Simulation summary

| Crystal | Symmetry | Method | Result |
|---|---|---|---|
| tetragonal InFeTeO6 | P42nm | r2SCAN+U and HSE06 | ε∞ 4.39; ionic permittivity 9.72; optical index n 2.10; birefringence δ 0.105; sub-bandgap reflectance 0.125; electronic polarisability 13.2 Å³ per formula unit |
| monoclinic V2In2O7 | Cm | DFT-HSE06 | ε∞ 5.41; optical index n 2.33; birefringence δ 0.495; sub-bandgap reflectance 0.159; electronic polarisability 20.8 Å³ per formula unit |